Simulation summary

The point defect Mn_Ni in potassium sodium nickel oxide KNa2NiO2 [#139] (on 1 of 5 sublattice sites) was studied in r2SCAN (remark: doubtful: two programs disagree under PBEsol), where its maximum atom-resolved spin moment equals 3.362 μ_B.
Within MS0, the (100) surface of UOSe [#129] (3.8 Å slab) is found to have a maximum atom-resolved spin moment of 2.042 μ_B.
Within B1WC, LiAgMn2Zr2S8 [#44] (remark: not the ground state) is found to have a maximum atom-resolved spin moment of 3.976 μ_B.
Nb substituting for Si in In2Si2O7 [C2/m] (25% Nb) was studied in HISS (remark: doubtful: differences from other cells or methods may come from unequal k-meshes, smearings or other settings), where its maximum atom-resolved spin moment equals 0.506 μ_B.
Within TM, a 2D sheet of manganese platinum selenide MnPtSe4 [#12] (2 ML) (remark: not the ground state) is found to have a maximum atom-resolved spin moment of 3.072 μ_B.
Within PBEsol, the calcium vanadium oxide Ca2VO3 [#12] is found to have a maximum atom-resolved spin moment of 2.072 μ_B.
Within PBEsol+D3, the neutral point defect Li_i in LaOH [#216] (simulation box of 24 atoms) is found to have a maximum atom-resolved spin moment of 0.174 μ_B.
The point defect Ge_O (6-fold site) in A-La2O3 (on 1 of 18 sublattice sites) was studied in PBEsol (remark: doubtful: two programs disagree under PBEsol), where its maximum atom-resolved spin moment equals 0.621 μ_B.
The (110) surface of titanium manganese iridium germanide TiMnIrGe [#216] (6.3 Å slab) was studied in PBEsol, where its maximum atom-resolved spin moment equals 2.831 μ_B.
the magnesium indium vanadium chloride MgInVCl6 [#149] was studied in r2SCAN (remark: doubtful: the result may have an error that comes from the set-up or the analysis), where its maximum atom-resolved spin moment equals 2.027 μ_B.
Within BEEF-vdW, MnBi2GeS6 [#146] (remark: not the ground state; doubtful: the moment doesn't fit the electron count, so bands are partly filled on this k-mesh) is found to have a maximum atom-resolved spin moment of 3.142 μ_B.
SrMnTeO6 [P312] was studied in LDA, where its maximum atom-resolved spin moment equals 2.627 μ_B.
the thallium iron chloride Tl3FeCl5 [#69] was studied in HLE17, where its maximum atom-resolved spin moment equals 3.495 μ_B.
Within r2SCAN+D3(BJ), a 2D sheet of VSb3Se8 [#166] (2 ML) is found to have a maximum atom-resolved spin moment of 1.824 μ_B.
the cesium iron molybdenum oxide CsFeMo2O8 [#147] was studied in r2SCAN (remark: not the ground state), where its maximum atom-resolved spin moment equals 4.075 μ_B.
1T-Li2NiO2 was studied in WC, where its maximum atom-resolved spin moment equals 1.548 μ_B.